Hf3Ta2C5 in C2/m, neutral Hf(Ta) center, 30-atom simulation cell, with respect to the elemental phases by DFT-LDA (remark: doubtful: it includes the strain energy of another functional's geometry) => E_form -0.80 eV
In4Ga2P5As in Pm, neutral Ga vacancy (next to 4 P), 24-atom cell, from the pure elements by r2SCAN meta-GGA => E_form 4.66 eV
Ga3Al2P3Sb2 in Cm, neutral P vacancy (site 1 of 2), 30-atom cell, from the pure elements by r2SCAN meta-GGA => E_form 3.85 eV
SnSi3C2Ge2 in Pm, neutral Sn(Si) center (site 5 of 6), 32-atom simulation cell, with respect to the elemental phases by SevenNet-0 (machine-learned potential) => E_form 1.27 eV
Pt2BiTe3 in P-3m1, neutral Pt(Te) center, 36-atom simulation cell, with respect to the elemental phases by r2SCAN meta-GGA => E_form 1.29 eV
CaMgZn2Al in I-4m2, neutral V(Al) center, 25-atom simulation cell, with respect to the elemental phases by vdW-DF2 (remark: doubtful: it includes the strain energy of another functional's geometry) => E_form 1.02 eV
Ca2Rh3As in R-3m, neutral Rh vacancy, 24-atom cell, from the pure elements by r2SCAN meta-GGA => E_form 1.19 eV
V4CrCo in P4/mmm, neutral O(i) center, 24-atom simulation cell, with respect to the elemental phases by HSE06 hybrid DFT (remark: doubtful: it includes the strain energy of another functional's geometry) => E_form -2.80 eV
Zr8Al2C3N3 in P-3m1, neutral C-on-N antisite (site 1 of 2), 48-atom cell, from the pure elements by MACE-MPA-0 (machine-learned potential) => E_form 1.24 eV
VRuCoSi3 in R3m, neutral vanadium self-interstitial, 24-atom simulation cell, with respect to the elemental phases by r2SCAN+SOC (remark: doubtful: it includes the strain energy of another functional's geometry) => E_form -1.68 eV
SrAgO2 in P4/mmm, neutral H(i) center, 32-atom simulation cell, with respect to the elemental phases by r2SCAN meta-GGA (remark: doubtful) => E_form -0.62 eV
HfSnO4 in Pmmm, neutral V(O) center (next to 1 Hf and 2 Sn), 24-atom simulation cell, with respect to the elemental phases by r2SCAN meta-GGA (remark: doubtful: it includes the strain energy of another functional's geometry) => E_form 4.89 eV
La2Ni4AlP3 in P-4m2, neutral La vacancy, 30-atom cell, from the pure elements by DFT (PBEsol) => E_form 4.59 eV
Y2Ir3Rh in R-3m, neutral V(Ir) center, 24-atom simulation cell, with respect to the elemental phases by DFT-LDA (remark: doubtful: it includes the strain energy of another functional's geometry) => E_form 2.93 eV
ScHfCo4 in F-43m, neutral V(Co) center, 24-atom simulation cell, with respect to the elemental phases by MACE-MPA-0 (machine-learned potential) => E_form 2.15 eV
CdZnSnSe4 in I-4, neutral Sn vacancy, 35-atom cell, from the pure elements by DFT (PBEsol) => E_form 3.63 eV
trirutile LiNbWO6, neutral W(Li) center, 36-atom simulation cell, with respect to the elemental phases by r2SCAN meta-GGA => E_form 3.52 eV
MoPt9Cu2 in P4/mmm, neutral V(Mo) center, 48-atom simulation cell, with respect to the elemental phases by r2SCAN meta-GGA => E_form 1.21 eV
GaPO2S2 in P1, neutral P(Ga) center, 36-atom simulation cell, with respect to the elemental phases by SCAN+rVV10 (remark: doubtful: it includes the strain energy of another functional's geometry) => E_form 2.80 eV
FeRh2Pt in P4/mmm, neutral Pt vacancy, 32-atom cell, from the pure elements by SOGGA (remark: doubtful: it includes the strain energy of another functional's geometry) => E_form 3.21 eV
molybdenum tribromide in Pmmn, neutral Cu(i) center, in the bromine-rich limit, using a cell of 32 atoms by rVV10 => E_form 1.62 eV
CaB2S4 in Cc, neutral S vacancy (site 2 of 4), 42-atom cell, from the pure elements by DFT-LDA (remark: doubtful: it includes the strain energy of another functional's geometry) => E_form 3.46 eV
Mn4AlSnC2 in P-6m2, neutral V(Al) center, 32-atom simulation cell, with respect to the elemental phases by SevenNet-l3i5 (machine-learned potential) (remark: not the ground state; doubtful: it relaxed to a cell whose proportions differ from the given one's by over 8%) => E_form 1.60 eV
Ni6AgS8 in R-3, neutral V(S) center (next to 1 Ag and 3 Ni), 30-atom simulation cell, with respect to the elemental phases by DFT-LDA (remark: doubtful: it includes the strain energy of another functional's geometry) => E_form 1.74 eV
Al7P6As in R3m, neutral V(P) center (site 3 of 6), 56-atom simulation cell, with respect to the elemental phases by DFT-LDA (remark: doubtful: it includes the strain energy of another functional's geometry) => E_form 4.24 eV
YAgW2O8 in C2/m, neutral V(O) center (site 3 of 5), 24-atom simulation cell, with respect to the elemental phases by HSE06 hybrid DFT (remark: doubtful: it includes the strain energy of another functional's geometry) => E_form 4.99 eV
Pt4Pd4Bi in I4/mmm, neutral H(i) center, 27-atom simulation cell, with respect to the elemental phases by PET-OMAD-S (machine-learned potential) => E_form 0.02 eV
Cd3Hg3S5Se in P1, neutral Cd vacancy (site 3 of 3), 36-atom cell, from the pure elements by DFT (PBEsol) => E_form 3.47 eV
Sc3Zr3FeBi2 in P-62m, neutral Sc(Zr) center, 27-atom simulation cell, with respect to the elemental phases by HSE06 hybrid DFT (remark: doubtful: it includes the strain energy of another functional's geometry) => E_form -1.18 eV
Ag2Sn3Se8 in C2/m, neutral V(Ag) center, 26-atom simulation cell, with respect to the elemental phases by HSE06 hybrid DFT (remark: doubtful: it includes the strain energy of another functional's geometry) => E_form 1.22 eV
Cs5CuSb2 in R-3m, neutral Sb(Cu) center, 32-atom simulation cell, with respect to the elemental phases by HSE06 hybrid DFT => E_form -0.14 eV
ZrRuSi in Cc, neutral V(Zr) center (9-fold site), 36-atom simulation cell, with respect to the elemental phases by HSE06 hybrid DFT (remark: doubtful: it includes the strain energy of another functional's geometry) => E_form 4.57 eV